{"compound": "TiW2NbC4", "space_group": "#25", "system": "under an applied pressure of 10 GPa", "method": "PBEsol", "density of states within about 0.2 eV of the Fermi energy [states/eV per atom]": 0.664}
{"compound": "ordered In1.5Ga0.5O3", "space_group": "#148", "system": "R-3 chemical order, 12% hetero-pairs", "method": "WC", "remark": "doubtful: it includes the strain energy of another functional's geometry", "E_form [eV per atom]": -1.68}